DFT results

hydroxylated α-Al₂O₃(0001) slab carrying 15.3 bridging OH groups per square nanometer of surface, Cl atom (in Cl2Zr; bonded to Zr; one of 2 alike) of the adsorbed product of the step O-H* + O-ZrCl3* → (O)2ZrCl2* + HCl (earlier: ZrCl4 binds at O-H and loses Cl as HCl), adsorbate coverage of 0.73 per nm² by r²SCAN+rVV10 (remark: the product may have lower forms) -> interatomic distance between bonded Cl and Zr atoms 2.50 angstrom, z coordinate relative to the highest non-hydrogen atom of the slab without adsorbate 2.9 angstrom